Y6BiO12 (R-3), N substituting for O (4-fold site), 4.17% N by HSE06 => density of states within about 0.4 eV of the Fermi level 0.074 states/eV per atom
Zr5Sb3As (P63/mcm), P substituting for Sb, 1 in 12 by PBEsol => substitution energy -0.4 eV
NiGe₄ (No. 125) by PBEsol (remark: without LO-TO splitting) => top optical phonon 222 cm⁻¹
AgCu₂AuSn₂ (No. 63) by r2SCAN+SOC (remark: doubtful: it includes the strain energy of another functional's geometry) => energy of formation 0.0 eV per atom